Computed values

We ran DFT-r2SCAN on rhombohedral Sc2CSe in R-3m and found that its E_f is -1.38 eV atom⁻¹.